Formula  Case  Functional  Remark  Result
reaction Ir(C2H4)2(Cp)* + O* → Ir(cyclo[CCHCHCHCH])(C2H4)2* + OH* on Ir(111) precovered with 7.4 O per nm²  1.61 nm² cell  harmonic transition-state theory on r2SCAN+rVV10//rev-vdW-DF2  the same calculation in rev-vdW-DF2 missed its lab check on clean surfaces' barriers; may be too fast, as any rise to the separated fragments isn't counted  log10 of the forward rate coefficient in s⁻¹ per surface site at 200 °C, for unit coverages of the reactants 4.7; log10 of the forward rate coefficient in s⁻¹ per surface site at 300 °C, for unit coverages of the reactants 6.3; log10 of the forward rate coefficient in s⁻¹ per surface site at 400 °C, for unit coverages of the reactants 7.4
dissociation of Al(CH3)2Cl* into Al(CH3)Cl* and CH3* on the Al-terminated RuAl(100) slab precovered by PF3 at 1.9 per nm²  1.07 nm² cell  harmonic transition-state theory on optB88-vdW//rev-vdW-DF2  the same calculation in rev-vdW-DF2 missed its lab check on clean surfaces' barriers; an adsorbed state may be short-lived; the surface itself rearranges; may be too fast, as any rise to the separated fragments isn't counted  log10 of the forward rate constant in s⁻¹ at 200 °C 6.4; log10 of the forward rate constant in s⁻¹ at 300 °C 7.7; log10 of the forward rate constant in s⁻¹ at 400 °C 8.6
SiHCl3* dissociating to SiHCl2* + Cl* on Ni/Si-terminated NiSi(111) at 1.9 acac/nm²  1.54 nm² cell, acac: acetylacetonate  harmonic transition-state theory on rev-vdW-DF2  this method missed its lab check on clean surfaces' barriers; the path may rise further; only an estimate, as no saddle converged  log10 of the forward rate constant in s⁻¹ at 200 °C 7.7; log10 of the forward rate constant in s⁻¹ at 300 °C 8.4; log10 of the forward rate constant in s⁻¹ at 400 °C 8.9; log10 of the site-normalized backward rate constant in s⁻¹ at unit coverages, 300 °C -1.5; log10 γ (reaction probability per gas-phase collision with the surface, no blocking by the layer, 300 °C) -3.8
reaction Ru(cyclo[CCHCHCHCH])(Cp)* → Ru(Cp)* + cyclo[CCHCHCHCH]* on Ru(10-11)  -  harmonic transition-state theory on rev-vdW-DF2  this method missed its lab check on barriers; an adsorbate's ring lies on the surface, and has nearly left its metal  log10 of the forward rate constant in s⁻¹ at 200 °C 7.0; log10 of the forward rate constant in s⁻¹ at 300 °C 8.0; log10 of the forward rate constant in s⁻¹ at 400 °C 8.7
the reaction RhCl(PF3)2* → Rh(PF3)2* + Cl* on Rh(111) precovered with 10.2 O per nm²  1.57 nm² cell  harmonic transition-state theory on rev-vdW-DF2  this method missed its lab check on clean surfaces' barriers; the barrier may be too high, as the path starts above the reactants' lowest state; may be too fast, as any rise to the separated fragments isn't counted  log10 of the forward rate constant in s⁻¹ at 200 °C 4.6; log10 of the forward rate constant in s⁻¹ at 300 °C 6.1; log10 of the forward rate constant in s⁻¹ at 400 °C 7.1; log10 γ (reaction probability per gas-phase collision with the surface, no blocking by the layer, 300 °C) 0.0
decomposition of chemisorbed or physisorbed Hf(NH3)I2 to surface-bound Hf(NH2)I2 and H on Hf/N-terminated HfN(100)  -  harmonic transition-state theory on r2SCAN+rVV10//rev-vdW-DF2  the same calculation in rev-vdW-DF2 missed its lab check on barriers; the barrier may be too low, as DFT didn't follow the whole path  log10 of the forward rate constant in s⁻¹ at 200 °C 7.3; log10 of the forward rate constant in s⁻¹ at 300 °C 8.2; log10 of the forward rate constant in s⁻¹ at 400 °C 8.9; log10 of the site-normalized backward rate constant in s⁻¹ at unit coverages, 300 °C -6.2
dissociation of adsorbed cyclo[CH(SiCl2)CHCHCHCH] into adsorbed Cp and adsorbed SiCl2 on Si/Ti-terminated C54 TiSi2(131), with axes a < b < c  -  harmonic transition-state theory on optB88-vdW//rev-vdW-DF2  the same calculation in rev-vdW-DF2 missed its lab check on barriers  log10 of the forward rate constant in s⁻¹ at 200 °C 5.8; log10 of the forward rate constant in s⁻¹ at 300 °C 7.2; log10 of the forward rate constant in s⁻¹ at 400 °C 8.1; log10 of the site-normalized backward rate constant in s⁻¹ at unit coverages, 300 °C -4.1
the reaction Mo(CO)6* → Mo(CO)5* + CO* on Mo(321)  -  harmonic transition-state theory on r2SCAN+rVV10//rev-vdW-DF2  the same calculation in rev-vdW-DF2 missed its lab check on barriers  log10 of the forward rate constant in s⁻¹ at 200 °C 12.7; log10 of the forward rate constant in s⁻¹ at 300 °C 12.7; log10 of the forward rate constant in s⁻¹ at 400 °C 12.7; log10 of the site-normalized backward rate constant in s⁻¹ at unit coverages, 300 °C 1.6
the reaction NH* + O* → OH* + N* on Si-terminated CoSi2(111) precovered with 9.9 N per nm²  1.12 nm² cell  harmonic transition-state theory on RPBE//rev-vdW-DF2  the surface itself rearranges; the layer rearranges into a higher form than its reference, and a lower one may exist; an adsorbed state may be short-lived; the program warned about an electronic state; may include a further rebuilding of the surface; a lower minimum lies just before the saddle  log10 of the forward rate coefficient in s⁻¹ per surface site at 200 °C, for unit coverages of the reactants 9.8; log10 of the forward rate coefficient in s⁻¹ per surface site at 300 °C, for unit coverages of the reactants 10.5; log10 of the forward rate coefficient in s⁻¹ per surface site at 400 °C, for unit coverages of the reactants 10.9
Al(C2H5)Cl2* dissociation to AlCl2* + C2H5* on NiAl(100)-Al  -  harmonic transition-state theory on r2SCAN+rVV10//rev-vdW-DF2  the same calculation in rev-vdW-DF2 missed its lab check on barriers  log10 of the forward rate constant in s⁻¹ at 200 °C 6.1; log10 of the forward rate constant in s⁻¹ at 300 °C 7.1; log10 of the forward rate constant in s⁻¹ at 400 °C 7.8; log10 of the site-normalized backward rate constant in s⁻¹ at unit coverages, 300 °C 7.6; log10 of the reactive sticking probability at 300 °C 0.0
reaction Cu(dmap)* → Cu(CH3N(CH3)CH2C(CH3)O)* + H* on Al/Cu-terminated θ-CuAl2(101)  dmap: 1-dimethylamino-2-propoxide  harmonic transition-state theory on RPBE//rev-vdW-DF2  the barrier may be too low, as DFT didn't follow the whole path  log10 of the forward rate constant in s⁻¹ at 200 °C -2.9; log10 of the forward rate constant in s⁻¹ at 300 °C 0.0; log10 of the forward rate constant in s⁻¹ at 400 °C 2.1; log10 of the site-normalized backward rate constant in s⁻¹ at unit coverages, 300 °C 8.0